Simulation summary

DFT-r2SCAN predicts that ordered CsUO<sub>3</sub>Br<sub>0.5</sub>Cl<sub>0.5</sub> (space group Pm) has a mean distance from Cl to its 3 nearest neighbours of 2.990 Å and a mean distance from Br to its 3 nearest neighbours of 3.113 Å.
DFT-PBEsol predicts that a substitutional Fe impurity at the Mg site (Fe<sub>Mg</sub>) in MgAuF<sub>5</sub> (space group P-1) (sublattice concentration 1/4) has a net spin moment of the cell of 4 μB and a largest spin moment on one atom of 3.678 μB.
DFT-HSE06 predicts that PdFe<sub>3</sub>CuNi<sub>2</sub> (space group P1) has a calculated band gap of 0.00 eV.
r2SCAN+SOC predicts that a neutral Mo vacancy (V<sub>Mo</sub>) in TaNb<sub>2</sub>W<sub>2</sub>Mo (space group Amm2) (24-atom supercell, referenced to the pure elements) has a defect formation energy of 3.82 eV.
SCAN gives ordered In<sub>0.5</sub>Al<sub>2.5</sub>N<sub>2</sub>As (space group R3) a calculated widest gap near the Fermi level of 0.965 eV and a calculated gap between filled and empty levels of 0.965 eV.
DFT-PBEsol predicts that As substituting for Se (next to 3 Ba, 1 Ca and 2 Sn) in Ba2CaSnSe4 (space group P2/m) (1 in 16) has a net spin moment of the cell of 1 μB and a largest spin moment on one atom of 0.171 μB.
DFT-r2SCAN gives a neutral Cs interstitial (Cs<sub>i</sub>) in CsScHgF<sub>6</sub> (space group P312) (27-atom host supercell) (remark: doubtful: a reported test of magnetic order or of stability may not show what is said of it) a largest shift of a host atom of 2.517 Å.
DFT-PBEsol predicts that a CrSbSe(001) slab (space group P2<sub>1</sub>3) (9.4 Å thick film) has a surface energy of 0.82 J/m².
DFT-PBEsol gives a 2D form of AgAuCl<sub>4</sub> (silver tetrachloroaurate) an ionization potential of 6.59 eV.
HSEsol gives AuCu<sub>2</sub>Sn<sub>4</sub> (space group R-3m) a density of states within about 0.2 eV of the Fermi level of 0.338 states/eV per atom.
DFT-PBEsol gives a substitutional Pd impurity at the Rh site (Pd<sub>Rh</sub>) in IrRh<sub>2</sub>Co<sub>4</sub> (space group C2/m) (sublattice concentration 1/10) a lattice constant a of 8.521 Å, a lattice constant b of 2.610 Å, a lattice constant c of 7.588 Å, a mean distance from the doped site to its 12 nearest neighbours of 2.598 Å and a change in volume per atom of 0.308 %.
DFT-HSE06 gives a GdAl<sub>2</sub>Si<sub>2</sub>(11-20) slab (space group P-3m1) (8.3 Å thick film) (remark: doubtful: it includes the strain energy of another functional's geometry) a surface energy of 1.18 J/m².
DFT-r2SCAN predicts that Ba<sub>3</sub>Sr<sub>2</sub>In<sub>4</sub> (space group P-3m1) has a density of states within about 0.2 eV of the Fermi level of 0.707 states/eV per atom.
DFT-r2SCAN gives a Cr<sub>2</sub>Ta<sub>2</sub>C<sub>3</sub>(110) slab (space group C2/m) (8.6 Å thick film) a work function of 3.30 eV.
DFT-PBEsol gives a TiNbMo<sub>2</sub>(110) slab (space group Fm-3m) (8.9 Å thick film) a density of states within about 0.2 eV of the Fermi level of 1.031 states/eV per atom.
DFT-r2SCAN predicts that Ti3Pt2NiAl3 (space group P-62m) has a bulk modulus of 168 GPa.
MACE-MPA-0 (machine-learned potential) gives Ti<sub>3</sub>CoZn<sub>2</sub> (space group P4/mmm) (remark: without LO-TO splitting) a top optical phonon of 235 cm⁻¹.
MS1 gives a (0001) slab of Ru<sub>2</sub>Co<sub>5</sub> (t<sub>film</sub> ≈ 14 Å, surface ∥ parent {111}_cubic, outermost Ru → Cu) a net moment of 1.25 μB per atom.
r2SCAN+D3(BJ) gives a substitutional Au impurity at the Sn site (Au<sub>Sn</sub>) in chalcopyrite zinc tin arsenide (10% Au doping) (remark: doubtful: the moment doesn't fit the electron count, so bands are partly filled on this k-mesh) a net spin moment of the cell of 0.750 μB and a largest spin moment on one atom of 0.098 μB.
PBEsol+SOC gives the (110) surface of CoPt4Zn (space group P4/mmm) (5.8 Å film) a density of states within about 0.2 eV of the Fermi level of 1.162 states/eV per atom, a largest spin moment on one atom of 2.024 μB and a largest orbital moment on one atom, in size of 0.150 μB.
DFT-HSE06 predicts that a substitutional Bi impurity at the Sn site (Bi<sub>Sn</sub>) in La<sub>3</sub>Ir<sub>2</sub>PtSn<sub>3</sub> (space group P31m) (sublattice concentration 1/9) has a density of states within about 0.4 eV of the Fermi level of 0.325 states/eV per atom.
vdW-DF3-opt2 gives ordered Sn<sub>0.4</sub>Ge<sub>0.6</sub>Te (space group Cm) (remark: doubtful: it includes the strain energy of another functional's geometry) an energy of formation of -0.18 eV per atom.
DFT-HSE06 predicts that a ZrTaN<sub>3</sub>(100) slab (space group Pnma) (5.7 Å thick film) has a surface energy of 1.13 J/m².
DFT-PBEsol predicts that a neutral C vacancy (next to 6 Nb) in HfNbCN (space group P3m1) (32-atom cell, from the pure elements) has a defect formation energy of 0.96 eV.